Calculated properties

Al0.125Ga0.875As/In0.25Ga0.75As0.9375P0.0625 on GaAs(001); HSE06 with spin–orbit coupling; conduction band lineup (In₀.₂₅Ga₀.₇₅As₀.₉₃₇₅P₀.₀₆₂₅ measured from Al₀.₁₂₅Ga₀.₈₇₅As): -0.279 eV; valence band lineup (Al₀.₁₂₅Ga₀.₈₇₅As measured from In₀.₂₅Ga₀.₇₅As₀.₉₃₇₅P₀.₀₆₂₅): -0.142 eV; calculated band gap Eg of Al₀.₁₂₅Ga₀.₈₇₅As: 1.44 eV; calculated band gap Eg of In₀.₂₅Ga₀.₇₅As₀.₉₃₇₅P₀.₀₆₂₅: 1.02 eV
TiTaC₂ (P4/mmm, No. 123); DFT-r2SCAN; magnetic moment: 0.00 μ_B/atom
AgTaF₆(001) on top of monoclinic BiVO₄(010); r²SCAN+rVV10; separation work: 0.691 J/m²; minimum distance across the interface d_min: 2.29 Å; interface dipole Δ: -0.349 eV
Sb₂Te₃(0001)/ZnTe(111)B heterostructure; r²SCAN+rVV10 with HSE06 band edges; valence band lineup (Sb₂Te₃ measured from ZnTe): -0.436 eV; conduction band lineup (Sb₂Te₃ measured from ZnTe): -2.26 eV